Crystal; Symmetry; System; Method; Result
Ti₂GeSi₃; C2; -1.5% biaxial strain parallel to (001); DFT (PBEsol); "lattice parameter a 4.748 Å; b-axis lattice constant 8.154 Å; unit cell dimension c 4.918 Å; ρ 5.030 g/cm³; avg. NN distance rNN 2.545 Å; min. Ti–1NN distance 2.551 Å"
Ba₂SeS; P4/mmm; +3.6% biaxial strain parallel to (001); DFT (PBEsol); "lattice parameter a 4.733 Å; unit cell dimension c 6.396 Å; ρ 4.470 g/cm³; avg. NN distance rNN 3.198 Å; min. S–1NN distance 3.198 Å; longest S bond length in the first coordination shell 3.347 Å"